Calculated properties

## CuZr6Te2 [P-62m]
PET-OMat-S (machine-learned potential) results
lowest q = 0 optical phonon frequency ν_opt (minus sign if imaginary): 87.45 cm⁻¹

## Zn7Ag2Ca3 [R-3m]
SevenNet-0 (machine-learned potential) results
lowest q = 0 optical phonon frequency ν_opt (minus sign if imaginary): 47.35 cm⁻¹

## Al4MgSr [P6/mmm]
GGA-PBEsol results
lowest q = 0 optical phonon frequency ν_opt (minus sign if imaginary): 104.3 cm⁻¹

## ZnBi2F8 [C2/m]
PET-MAD-S 1.6 (machine-learned potential) results
lowest q = 0 optical phonon frequency ν_opt (minus sign if imaginary): 77.34 cm⁻¹

## Al6Au2Pd [Immm]
GGA-PBEsol results
lowest q = 0 optical phonon frequency ν_opt (minus sign if imaginary): 73.01 cm⁻¹

## LaNiSnSi [Cmcm]
MACE-MPA-0 (machine-learned potential) results
lowest q = 0 optical phonon frequency ν_opt (minus sign if imaginary): 33.51 cm⁻¹

## B5P2AsSb2 [Imm2]
GGA-PBEsol results
lowest q = 0 optical phonon frequency ν_opt (minus sign if imaginary): 98.65 cm⁻¹

## Bi2La3Te [P-3m1]
GGA-PBEsol results
lowest q = 0 optical phonon frequency ν_opt (minus sign if imaginary): 62.53 cm⁻¹

## CuCoSr2P2 [P-6m2]
GGA-PBEsol results
lowest q = 0 optical phonon frequency ν_opt (minus sign if imaginary): 92.97 cm⁻¹

## NbHf3CN2 [Imm2]
GGA-PBEsol results
lowest q = 0 optical phonon frequency ν_opt (minus sign if imaginary): 127.2 cm⁻¹

## CuFeO [P4/nmm]
rVV10 results
remark: not the ground state
lowest q = 0 optical phonon frequency ν_opt (minus sign if imaginary): -163.4 cm⁻¹

## YCu3P2 [C2/m]
PET-OMat-S (machine-learned potential) results
lowest q = 0 optical phonon frequency ν_opt (minus sign if imaginary): 72.32 cm⁻¹